Computed values

compound; space group; system; functional; remark; result
gas-phase proton-transfer reaction SiHCl3 + CH3CH2OH → SiHCl2OCH2CH3 + HCl; -; -; ωB97X-D3(BJ); -; "new Si–O bond length in the first product 1.61 Å; Si–O Mayer bond order in the first product (new bond) 1.26; Hirshfeld charge q(Si) in the first product 0.41 e; newly formed H–Cl bond distance in product 2 1.28 Å; second-product Mayer bond order for the newly created H–Cl bond 0.99"
amorphous indium gallium zinc oxide with an atomic ratio of In:Ga:Zn = 1:2:1; -; "Ga atom (bonded to 4 O; to 5 O without the defect; 2.33 Å from the defect) at an O vacancy (charge 0; the missing O was bonded to 1 In and 3 Ga; nearest metals Ga at 1.4 Å, In at 2.0 Å, Ga at 2.3 Å, Ga at 2.6 Å and Ga at 3.5 Å)"; r²SCAN; "not checked against measurements; a learned potential made the glass; with the core hole its sign may differ"; "initial-state Ga 1s core-level shift (CLS) from the mean Ga binding energy in the defect-free film 0.21 eV; initial-state ΔBE(Ga 1s) vs. the same atom without the defect 0.04 eV"
amorphous indium gallium zinc oxide with an atomic ratio of In:Ga:Zn = 2:3:1; -; "O atom (bonded to 1 In, 1 Ga and 1 Zn; 3.89 Å from the defect) at interstitial H (charge +1; as a hydroxyl; nearest metals Zn at 2.3 Å, Ga at 2.6 Å, In at 2.6 Å, In at 2.7 Å and Ga at 2.9 Å)"; r²SCAN; "not checked against measurements; a learned potential made the glass; without the cell's charged background, about 0.2 eV higher per unit of positive charge; with the core hole its sign may differ"; "initial-state O 1s core-level shift (CLS) from the mean O binding energy in the defect-free film -0.38 eV; initial-state ΔBE(O 1s) vs. the same atom without the defect 0.17 eV"
cuprite Cu2O; -; Ag at an interstitial site (Ag_i); r²SCAN; this charge state isn't settled; shortest Ag–Cu separation, defect charge 0 2.46 Å
Mn substituting for Si at the coincidence interface of Si-terminated CoSi2(111) with Ru(0001); -; one solute atom per 0.86 nm², matched at 7:13 surface cells, rotated by 5.2°, Ru strained by 2% and 2%; r²SCAN; "this method missed its lab check; an idealized interface, with no sites tried inside the Ru; the conductor would break within itself first"; "Rice-Wang ΔW_sep per solute, solute retained on the cleaved CoSi2 surface (< 0 embrittling) -0.41 eV; change in work of separation per unit area, solute on the CoSi2 fracture surface -0.08 J m⁻²"
cubic diamond (C); -; substitutional Re dopant (ReC), charge 0, spin 1/2, about D2d symmetry, nucleus: Re with 12 C at 1.85 to 2.60 Å, part of the defect and with the most spin; PBEsol on HSE06 geometries; -; atomic spin population (Voronoi partitioning) 0.665 electrons
Al7BN8; Cm; Cr on Al's site, an ordered alloy, on the 4b site with 4 N neighbours at a mean 1.90 Å, in the growth that favours it most, with chemical potentials relative to the elements of 0 eV for Cr and -1.51 eV for Al; r2SCAN with HSE06 band edges; "the host itself is unstable; the chemical potentials are unsure; an unsure finite-size correction; not checked against measurements"; "formation energy at the VBM for charge state +3 -3.38 eV; formation energy at the VBM for charge state -3 14.71 eV"
α-cristobalite SiO2(101) with 4.9 single silanols per nm²; -; band of the antisymmetric deformation of CH3 bonded to Si (6 modes per cell) at the reacting site before the step O-SiMe3* + SiH2Cl2 → O-SiH2Cl* + SiMe3Cl (earlier: SiMe3(NMe2) binds at O-H and loses NMe2 as HNMe2), 1.6 nm² cell; GGA-PBEsol; not checked against measurements; IR intensity per cell with the field normal to the surface 10 km/mol